Calculated properties

[optB86b-vdW] orthorhombic Nb3 Ta1 W4 (space group Pmmm, no. 47), Mo substitutional on W (next to 8 Nb), 25% Mo: DOS near EF (about ±0.4 eV) = 0.721 states/eV per atom
[BEEF-vdW] hexagonal Sn3 Y5 (space group P6₃/mcm, no. 193), Lu substitutional on Y (15-fold site), 1 in 20: DOS near EF (about ±0.4 eV) = 0.693 states/eV per atom